{"formula": "monoclinic HfO2", "sg": "P21/c, #14", "case": "Hf-site Co, total spin moment of 5 μB in the 0 charge state and 4 μB in the -1 charge state", "xc": "r2SCAN", "remark": "the same atoms are lower as another defect; the spin is unsure; such values missed their lab check", "reorganization energy in charge state 0, from the optimized geometry of charge state -1 [eV]": 0.61, "Huang–Rhys factor on the q = 0 potential energy surface, starting from the q = -1 structure": 13, "energy of the effective phonon mode at charge 0, 1D configuration coordinate for the 0/-1 transition [meV]": 34, "reorganization energy in charge state -1, from the optimized geometry of charge state 0 [eV]": 0.66, "Huang–Rhys factor on the q = -1 potential energy surface, starting from the q = 0 structure": 14, "energy of the effective phonon mode at charge -1, 1D configuration coordinate for the 0/-1 transition [meV]": 35}